| compound | symmetry | theory | wire-grid polarisation extinction ratio for 365 nm light [dB] | optical transmission through the wire-grid polarizer (WGP) at 365 nm [%] |
|---|---|---|---|---|
| Tm3GaN | Pm-3m | Meep, on r2SCAN | 25.0 | 66 |
| Ca₂ZrO₄ | Pbam | Meep, on r2SCAN with the gap of HSE06 | 0.0 | 96 |
| Nd3Rh7Sb4 | C2/m | Meep, on r2SCAN | 25.7 | 65 |
| SrLaIr | Pnma | Meep, on r2SCAN | 28.0 | 65 |
| LaPd₂Ga₃ | P6/mmm | Meep, on r2SCAN | 21.5 | 65 |
| In₄C₃ | R-3m | Meep, on r2SCAN | 39.2 | 63 |
| quadruple perovskite SmCu₃Fe₄O₁₂ | - | Meep, on r2SCAN | 14.3 | 63 |
| Cu2GeTe2S | Imm2 | Meep, on r2SCAN+rVV10 | 22.0 | 69 |
| MgMnFeTaO₆ | R3 | Meep, on r2SCAN+U with the gap of HSE06 | 4.3 | 82 |
| Co₃Te₈ | R-3 | Meep, on r2SCAN+rVV10 | 36.0 | 66 |
| Pd₄Ge | P-42₁c | Meep, on r2SCAN | 21.1 | 64 |
| Fe₅Co₄Ge | C2/m | Meep, on r2SCAN | 33.5 | 67 |
| Sc2BiTe | Pbcm | Meep, on r2SCAN+rVV10 | 24.2 | 67 |
| BaAu9Zn3 | C2/m | Meep, on r2SCAN | 16.7 | 61 |
| AgCuHgSnTe4 | I-4 | Meep, on r2SCAN | 24.8 | 67 |
| Mn₃Fe₄V₆O₂₄ | P-1 | Meep, on r2SCAN+U+rVV10 with the gap of HSE06 | 3.5 | 89 |